Formula & Symmetry & System & Method & Remark & Result \\
\hline
TiMo8 & I4/mmm & neutral Mo vacancy (next to 6 Mo and 2 Ti), 27-atom cell & DFT-HSE06 & - & near-Fermi-level density of states (DOS, window half-width ≈ 0.4 eV) 0.535 states/eV per atom \\
W3SnS4Se4 & Pm & - & HSE06+D3(BJ) & - & near-Fermi-level density of states (DOS, window half-width ≈ 0.4 eV) 0.148 states/eV per atom \\
Sr2CoPdN & P4/mmm & Hf substituting for Sr, 1 in 12 & DFT-HSE06 & - & near-Fermi-level density of states (DOS, window half-width ≈ 0.4 eV) 0.331 states/eV per atom \\
tetragonal CdSiN2 & I-42d, No. 122 & B_Si center, 1/8 substitution & DFT-PBEsol & doubtful: the moment doesn't fit the electron count, so bands are partly filled on this k-mesh & calculated maximum gap around the Fermi energy 1.690 eV; calculated energy separation between the highest filled and lowest empty states 0.000 eV \\